Calculated properties

AgScSnS4 in Imma by r2SCAN => m$_h$* (harmonic average over directions) 0.606 m0